Simulation summary

Calculations on Mg₃Ga₈Al₂Sn₃P₁₆ (space group P4̄2c) with r2SCAN meta-GGA yield a shear modulus of elasticity of 43 GPa and a Young's modulus of elasticity of 110 GPa.
With r²SCAN+rVV10, we obtain for Cs2La2S3 (space group P-3m1) a net spin moment of 0.0 μ_B/atom.
With HSE06 hybrid DFT, we obtain for Zn₂BeS₃ (space group Cmc2₁) a computed minimum direct energy gap of 4.34 eV.
With r2SCAN meta-GGA, we obtain for the AgBi₂TaTe₂O₁₀ (110) surface (space group P1̄) an E_surf of 0.4 J m-2.
With r²SCAN+rVV10, we obtain for K₂NiTe₂ (space group Immm) a shear modulus of elasticity of 10 GPa and a Young's modulus of elasticity of 27 GPa.
With r²SCAN+rVV10, we obtain for PrClF₂ (space group P3̄m1) (remark: 4f moments left out) a net spin moment of 0.0 μ_B/atom.
Calculations on Ru2GaAlGe (space group Cmcm) with r²SCAN-L yield a ΔH_f of -0.4 eV atom⁻¹.
Calculations on La₃₂RuTe₂₃ (space group I4̄) with r²SCAN+rVV10 yield a shear modulus of elasticity of 31 GPa and a Young's modulus of elasticity of 79 GPa.